atomic H adsorbed on Ru/Si-terminated CsCl-type RuSi(110) precovered with 14.4 Si per nm², periodic surface cell of 0.97 square nanometres | rev-vdW-DF2 (remark: the surface itself rearranges) | shortest bond from adsorbate H to surface Si 1.51 Å
monoclinic hafnium oxide, (La_Hf + C_O) complex, O site with 3 Hf ligands, mean bond length 2.08 Å, net spin moment 1 μB when the charge is +2 and 2 μB when it is +1, metastable geometry at charge +1 | HSE06 hybrid DFT (remark: it has rearranged away from the named sites; one charge is never the lowest (negative U); such barriers missed their lab check, and real ones can be far lower) | classical capture barrier from the configuration-coordinate curves (electron capture at charge +2) 0.12 eV | Marcus capture barrier (electron capture at charge +2) 0.10 eV
gas-phase protolysis transition state [WBr5···HN(CH3)2]‡ leading to W(N(CH3)2)Br4 + HBr, on the doublet potential energy surface | ωB97X-D3(BJ) | W-Br distance (breaking bond) 2.82 Å | W-Br Mayer bond order (breaking bond) 0.46 | H-N distance (breaking bond) 1.58 Å | H-N Mayer bond order (breaking bond) 0.16 | W-N distance (forming bond) 2.00 Å | W-N Mayer bond order (forming bond) 0.99
(101)-oriented alpha-cristobalite SiO2 with 4.9 Q3 Si-OH surface sites per nm², band of the Si-O stretch of O bonded to Hf and Si (mixed with the Hf-O stretch of O bonded to Hf and Si; one mode per cell) at the reacting site before the step Hf-O-H* + GaMe3 → Hf-O-GaMe2* + CH4 (earlier: HfCl4 binds at O-H and loses Cl as HCl, then H2O replaces the grafted group's Cl with OH, releasing HCl (three times)), slab model with a cell area of 1.6 nm² | DFT (PBEsol) (remark: not checked against measurements) | infrared intensity (per cell, field normal to the surface) 180 km/mol